Relaxed structures from a DFT study of these cases:
- I in place of one Si atom in the top plane of the Mo/Si-terminated tetragonal MoSi2(110) surface
- I in place of one Si atom 2.3 Å below the Mo/Si-terminated tetragonal MoSi2(110) surface
- I in place of one Si atom 4.5 Å below the Mo/Si-terminated tetragonal MoSi2(110) surface

They can include metastable forms, forms that only their symmetry keeps from distorting, and reference structures, such as a clean host or a free molecule. Many lattices were held, and may come from another functional. Learned potentials proposed many of the starting structures, and made any amorphous part.

A slab (1 I, 18 Mo and 35 Si atoms), relaxed in rev-vdW-DF2 with the first 18 atoms held:
54
Lattice="7.8727 0 0 -3.9298 6.8142 0 0 0 24.9" pbc="T T F"
Si -0.647 1.121 5.5
Mo 1.969 1.136 5.5
Si 4.585 1.15 5.5
Mo -1.965 3.407 5.5
Si 0.651 3.421 5.5
Si 3.292 3.393 5.5
Si -3.283 5.693 5.5
Si -0.642 5.664 5.5
Mo 1.974 5.678 5.5
Mo 0 0 7.773
Si 2.616 0.014 7.773
Si -1.318 2.286 7.773
Si 1.322 2.257 7.773
Mo 3.938 2.271 7.773
Si -2.612 4.529 7.773
Mo 0.004 4.543 7.773
Si 2.62 4.557 7.773
Si 1.327 6.8 7.773
Mo 1.967 1.136 10.033
Mo -1.965 3.407 10.032
Si -3.279 5.686 10.045
Mo 1.974 5.68 10.033
Si -0.649 1.125 10.053
Si 4.586 1.147 10.053
Si 0.653 3.419 10.053
Si 3.288 3.397 10.054
Si -0.644 5.67 10.054
Si 2.62 0.006 12.334
Si -1.317 2.283 12.327
Si 1.322 2.268 12.32
Mo 3.935 2.271 12.297
Si -2.617 4.537 12.317
Mo 0.006 4.545 12.297
Si 2.625 4.549 12.334
Mo -3.925 6.806 12.299
Si 1.318 6.805 12.32
Si -0.626 1.086 14.537
Mo -1.95 3.381 14.512
Si 4.581 1.147 14.62
Mo 1.981 1.156 14.553
Si 0.655 3.424 14.62
Si 3.312 3.421 14.647
Si -0.677 5.661 14.647
Mo 1.949 5.679 14.553
Si -3.263 5.658 14.663
Si -1.267 2.197 16.645
Mo -3.928 6.811 16.75
Mo 3.971 2.331 16.807
Mo -0.064 4.544 16.807
Si 2.643 0.101 16.877
Si 1.345 2.266 16.852
Si 2.532 4.577 16.877
Si 1.308 6.785 16.853
I -2.062 3.575 18.898

A slab (1 I, 18 Mo and 35 Si atoms), relaxed in rev-vdW-DF2 with the first 18 atoms held:
54
Lattice="7.8727 0 0 -3.9298 6.8142 0 0 0 24.9" pbc="T T F"
Si -0.647 1.121 5.5
Mo 1.969 1.136 5.5
Si 4.585 1.15 5.5
Mo -1.965 3.407 5.5
Si 0.651 3.421 5.5
Si 3.292 3.393 5.5
Si -3.283 5.693 5.5
Si -0.642 5.664 5.5
Mo 1.974 5.678 5.5
Mo 0 0 7.773
Si 2.616 0.014 7.773
Si -1.318 2.286 7.773
Si 1.322 2.257 7.773
Mo 3.938 2.271 7.773
Si -2.612 4.529 7.773
Mo 0.004 4.543 7.773
Si 2.62 4.557 7.773
Si 1.327 6.8 7.773
Si -0.648 1.123 10.05
Mo 1.966 1.142 10.031
Si 4.59 1.15 10.047
Si 0.654 3.416 10.046
Si 3.292 3.395 10.05
Mo 5.908 3.404 10.048
Si -0.639 5.659 10.036
Mo 1.976 5.677 10.048
Si 4.587 5.688 10.047
Si 2.594 0.053 12.213
Si -1.307 2.278 12.334
Si 1.318 2.266 12.342
Mo 3.943 2.263 12.327
Mo 0.007 4.539 12.303
Si 2.621 4.544 12.334
Si 5.244 4.522 12.321
Mo -3.925 6.806 12.327
Si 1.342 6.812 12.321
Mo 1.951 1.168 14.573
Mo -1.952 3.398 14.577
Mo 1.975 5.663 14.577
Si -0.638 1.111 14.659
Si 4.683 1.244 14.656
Si 0.714 3.313 14.69
Si 3.296 3.38 14.659
I -0.667 5.707 14.71
Si 4.459 5.656 14.656
Mo 3.952 2.24 16.789
Mo 0.039 4.483 16.84
Mo -3.909 6.787 16.789
Si 1.344 2.221 16.978
Si 6.553 2.267 17.001
Si 2.638 4.55 17.001
Si 5.263 4.457 17.04
Si 1.388 6.762 17.04
Si 2.56 0.111 17.337

A slab (1 I, 18 Mo and 35 Si atoms), relaxed in rev-vdW-DF2 with the first 18 atoms held:
54
Lattice="7.8727 0 0 -3.9298 6.8142 0 0 0 24.9" pbc="T T F"
Si -0.647 1.121 5.5
Mo 1.969 1.136 5.5
Si 4.585 1.15 5.5
Mo -1.965 3.407 5.5
Si 0.651 3.421 5.5
Si 3.292 3.393 5.5
Si -3.283 5.693 5.5
Si -0.642 5.664 5.5
Mo 1.974 5.678 5.5
Mo 0 0 7.773
Si 2.616 0.014 7.773
Si -1.318 2.286 7.773
Si 1.322 2.257 7.773
Mo 3.938 2.271 7.773
Si -2.612 4.529 7.773
Mo 0.004 4.543 7.773
Si 2.62 4.557 7.773
Si 1.327 6.8 7.773
Si 4.561 1.193 9.937
Si -0.624 1.133 10.038
Si -0.663 5.65 10.038
Mo 1.978 5.67 10.038
Mo 1.972 1.127 10.069
Mo -1.959 3.401 10.069
Si 0.657 3.414 10.054
Si 3.288 3.399 10.061
Si 4.593 5.684 10.054
Mo 3.925 2.295 12.338
Mo 0.006 4.525 12.339
Mo -3.915 6.803 12.339
I 5.241 0.013 12.381
Si 1.332 2.256 12.374
Si -1.227 2.377 12.369
Si 2.687 4.441 12.401
Si 5.257 4.52 12.374
Si -1.438 6.795 12.369
Mo 1.986 1.125 14.607
Mo 5.909 3.387 14.607
Si -0.62 1.128 14.729
Si 0.656 3.408 14.711
Si 3.298 3.381 14.733
Si -0.661 5.645 14.729
Si -3.274 5.681 14.712
Mo 1.984 5.66 14.651
Si 4.574 1.17 14.86
Mo 0.006 4.53 16.823
Mo -3.92 6.806 16.824
Mo 3.929 2.287 16.886
Si 2.599 0.033 17
Si 1.325 2.228 16.999
Si -1.326 2.309 17
Si -2.588 4.512 16.999
Si 2.612 4.572 17.027
Si 1.35 6.76 17.056
